| compound | symmetry | system | method | remark | result |
|---|---|---|---|---|---|
| Ga₆Ni₅Mn | Immm | +1% (001) biaxial strain | DFT-r2SCAN | not the ground state; doubtful: it relaxed to a cell whose proportions differ from the given one's by over 8% | average volume per atom 12 Å³ per atom |
| NiCoFe₂Mn | Fmm2 | -1% [010] uniaxial strain | DFT-PBEsol | - | average volume per atom 11 Å³ per atom |
| AlCuAgSc | F4̄3m | - | DFT (LDA) | - | DOS near E_F (about ±0.2 eV) 0.389 states/eV per atom; average band velocity magnitude at E_F 5.776 10⁵ m/s |
| Ir₅W | Amm2 | under biaxial strain of +2.4% in the (100) plane, other dimensions fixed | DFT-r2SCAN | - | average nearest-neighbor distance 2.730 Å; d_min(W–first shell) 2.731 Å; distance from W to its farthest first-shell neighbor 2.843 Å |